DFT results

4H-silicon carbide, nitrogen–carbon defect pair (N<sub>C</sub>–C<sub>Si</sub>), 4H polytype, charge 0, Cs symmetry, local vibrational mode: the 2nd highest of 3, mostly of atoms other than the defect's C and N, in a phonon gap; r2SCAN meta-GGA (remark: its lab check passed, but had no case like this); Δω<sub>harm</sub> (¹²C→¹³C, one C at 1.57 Å from defect C) -11.5 cm-1
wurtzite gallium nitride in #186, silicon–iron defect pair (Si<sub>Ga</sub>–Fe<sub>Ga</sub>), charge 0, C1 symmetry, local vibrational mode: the 5th highest of 8, mostly of atoms other than the defect's Si, in a phonon gap; r2SCAN meta-GGA (remark: its lab check passed, but had no case like this); change in harmonic wavenumber when the defect's silicon-28 atom is replaced by silicon-30 -0.7 cm-1; isotopic shift in harmonic frequency on replacing ¹⁴N with ¹⁵N at a site 1.74 Å from the defect's Si -9.1 cm-1
bixbyite indium oxide, vacancy–nitrogen defect pair (Va<sub>In</sub>–N<sub>O</sub>), charge 0, C1 symmetry, local vibrational mode: the highest of 2, mainly a stretch of O-N; r2SCAN meta-GGA (remark: its lab check passed, but had no case like this); harmonic ¹⁴N → ¹⁵N isotope shift for the defect N atom -26.7 cm-1; ¹⁶O → ¹⁸O isotope shift of the harmonic frequency for an O atom 1.25 Å from the defect N atom -36.9 cm-1
zinc-blende gallium phosphide, zinc–nitrogen defect pair (Zn<sub>Ga</sub>–N<sub>P</sub>), charge -1, C3v symmetry, local vibrational mode: the 2nd highest of 2; r2SCAN meta-GGA; harmonic ¹⁴N → ¹⁵N isotope shift for the defect N atom -12.3 cm-1
hexagonal La2O3 in P-3m1, Si on La's site next to a vacancy of O, charge +2, at a 6-fold site of O, C1 but nearly Cs symmetry, local vibrational mode: the 3rd highest of 4, mostly of atoms other than the defect's Si; r2SCAN meta-GGA (remark: its lab check passed, but had no case like this); change in harmonic wavenumber when the defect's silicon-28 atom is replaced by silicon-30 -1.5 cm-1; ¹⁶O → ¹⁸O isotope shift of the harmonic frequency for an O atom 1.68 Å from the defect Si atom -14.3 cm-1
wurtzite ZnO in P63mc, Cu on Zn's site next to interstitial Li, charge 0, Cs symmetry, local vibrational mode: the 7th highest of 7, mainly a stretch of Zn-Li, in a phonon gap; r2SCAN meta-GGA (remark: its lab check passed, but had no case like this); isotope shift Δω of the harmonic mode frequency for the ⁶Li defect relative to the ⁷Li defect 6.0 cm-1
zinc-blende gallium arsenide, oxygen–arsenic defect pair (O<sub>As</sub>–As<sub>Ga</sub>), charge +1, C3v symmetry, local vibrational mode: the only one, 2-fold degenerate; r2SCAN meta-GGA; ν<sub>harm</sub>(¹⁸O) − ν<sub>harm</sub>(¹⁶O) for isotopic substitution of the defect O -22.1 cm-1
tungstenite (tungsten disulfide) in #194, vacancy–nitrogen defect pair (Va<sub>S</sub>–N<sub>S</sub>), 2H polytype, at the measured lattice, charge -1, C1 symmetry, local vibrational mode: the 3rd highest of 4; r2SCAN meta-GGA; harmonic ¹⁴N → ¹⁵N isotope shift for the defect N atom -17.5 cm-1
zinc-blende InP in F-43m, Mg on In's site next to O on P's site, charge 0, C3v symmetry, local vibrational mode: the 3rd highest of 4, shared by the defect's Mg and O, in a phonon gap; r2SCAN meta-GGA (remark: its lab check passed, but had no case like this); ν<sub>harm</sub>(¹⁸O) − ν<sub>harm</sub>(¹⁶O) for isotopic substitution of the defect O -1.3 cm-1; ²⁴Mg → ²⁶Mg isotope shift of the harmonic frequency (defect Mg atom substituted) -3.9 cm-1
baddeleyite-type hafnium oxide, scandium–carbon defect pair (Sc<sub>Hf</sub>–C<sub>O</sub>), charge 0, at a 3-fold site of O, C1 symmetry, local vibrational mode: the only one, mainly a stretch of O-C; r2SCAN meta-GGA (remark: its lab check passed, but had no case like this); harmonic vibrational frequency shift on substituting ¹³C for the defect's ¹²C -26.8 cm-1; ¹⁶O → ¹⁸O isotope shift of the harmonic frequency for an O atom 1.40 Å from the defect C atom -18.0 cm-1
diamond-cubic germanium, carbon–aluminum defect pair (C<sub>Ge</sub>–Al<sub>Ge</sub>), at the measured lattice, charge -1, C3v symmetry, local vibrational mode: the 4th highest of 4; r2SCAN meta-GGA; harmonic vibrational frequency shift on substituting ¹³C for the defect's ¹²C -1.1 cm-1
cubic Y2O3 in Ia-3, Al on Y's site next to N on O's site, charge +3, C1 symmetry, local vibrational mode: the 3rd highest of 6; r2SCAN meta-GGA (remark: its lab check passed, but had no case like this); harmonic ¹⁴N → ¹⁵N isotope shift for the defect N atom -1.5 cm-1